DFT results

Q: What does r2SCAN+U shifted to the HSE06 gap give for tetragonal chromium(III) fluoride (CrF3) (space group No. 127)?
A: The RI (long-wavelength limit) is 1.53, the electronic dielectric constant is 2.36, the refractive index n (λ = 589 nm) is 1.55, the birefringence in the long-wavelength limit is 0.006, the Δn(589 nm) is 0.007 and the Abbe no. is 52.
As measured, CrF3 (R-3c) has a refractive index of 1.582 (at 589 nm, along c).

Task: estimate the r2SCAN result for tetragonal Co4U3Ge7 (space group No. 139).
Answer: mean Bader atomic volume of uranium 19.9 Å^3, mean Bader atomic volume of cobalt 13.2 Å^3 and mean Bader atomic volume of germanium 17.4 Å^3